Formula; System; Theory; Remark; Result
SiHCl3* → SiCl3* + H* on I-precovered, Si-terminated tetragonal MoSi2(112) (5.6 I/nm²); simulation cell of 1.24 nm² in the surface plane; harmonic transition-state theory on rev-vdW-DF2; "this method missed its lab check on clean surfaces' barriers; the surface itself rearranges; the barrier may be too high, as the path starts above the reactants' lowest state; the layer rearranges into a higher form than its reference, and a lower one may exist; the search may have missed a lower arrangement of the layer; may be too fast, as any rise to the separated fragments isn't counted"; "decadic logarithm of the forward rate coefficient in s⁻¹ at 200 °C -10.1; decadic logarithm of the forward rate coefficient in s⁻¹ at 300 °C -6.2; decadic logarithm of the forward rate coefficient in s⁻¹ at 400 °C -3.4"
bond scission CH3CH(CH3)OH(a) → CH3C(CH3)OH(a) + H(a) on Mo(110) with an ethylbenzene adlayer of 1.7 molecules/nm²; 1.75 nm² cell, PhEt: ethylbenzene; harmonic transition-state theory on RPBE//rev-vdW-DF2; "the search may have missed a lower arrangement of the layer; may be too fast, as any rise to the separated fragments isn't counted; the reactant is unbound in this method, so this means little"; "decadic logarithm of the forward rate coefficient in s⁻¹ at 200 °C 0.8; decadic logarithm of the forward rate coefficient in s⁻¹ at 300 °C 2.9; decadic logarithm of the forward rate coefficient in s⁻¹ at 400 °C 4.4"
elementary step H2* → 2H* on Rh(111) with a F precoverage of 11.9 × 10¹⁴ atoms/cm²; simulation cell of 1.01 nm² in the surface plane; harmonic transition-state theory on r2SCAN+rVV10//rev-vdW-DF2; "the same calculation in rev-vdW-DF2 missed its lab check on clean surfaces' barriers; the saddle has no imaginary mode on a rigid slab; the saddle is mainly another motion than the bond's breaking; the slab's lower magnetic state isn't used"; "decadic logarithm of the forward rate coefficient in s⁻¹ at 200 °C 6.0; decadic logarithm of the forward rate coefficient in s⁻¹ at 300 °C 7.1; decadic logarithm of the forward rate coefficient in s⁻¹ at 400 °C 8.0; common logarithm of the rate constant of the back reaction in s⁻¹ per site, at 300 °C and unit coverages 12.4; log10(s_r) at 300 °C, with s_r the reactive sticking coefficient without blocking by the layer -4.3"
cleavage of hydrogen from surface-bound CH3CHC, with CH2CHC and H both staying adsorbed, on Ni2Al3(10-11) terminated by aluminum; -; harmonic transition-state theory on optB88-vdW//rev-vdW-DF2; the same calculation in rev-vdW-DF2 missed its lab check on barriers; "decadic logarithm of the forward rate coefficient in s⁻¹ at 200 °C 2.6; decadic logarithm of the forward rate coefficient in s⁻¹ at 300 °C 4.4; decadic logarithm of the forward rate coefficient in s⁻¹ at 400 °C 5.6; common logarithm of the rate constant of the back reaction in s⁻¹ per site, at 300 °C and unit coverages 3.1"